First-principles data

Compound & Symmetry & Functional & Remark & Result \\
\hline
TiRuTe & F-43m, cubic & GW (G0W0@PBEsol) & - & calculated energy band gap 1.13 eV \\
Cs2K2BeBi2 & R3m, rhombohedral & r2SCAN & doubtful & hole conductivity effective mass (directional harmonic mean) 1.903 m_e \\
LaCrO3 & R-3c & PBEsol & not the ground state & net spin moment 0.60 μB/atom \\
Ni3In2Ge & P6/mmm, hexagonal & r2SCAN & - & lowest zone-center optical phonon frequency (negative if imaginary) -32.17 cm-1 \\
Ta2PtCu3 & R-3m & HISS & - & volume per atom 14.2 Å³ per atom \\
In2NAs & R3m, rhombohedral & PET-OMat-S (machine-learned potential) & without LO-TO splitting & highest optical phonon frequency at Γ 450 cm-1 \\
Cu2In & Cmcm & r2SCAN & - & lowest zone-center optical phonon frequency (negative if imaginary) 79.42 cm-1 \\
ordered Li2S0.5Se0.5 & R-3m, rhombohedral & r2SCAN & - & hole conductivity effective mass (directional harmonic mean) 0.679 m_e \\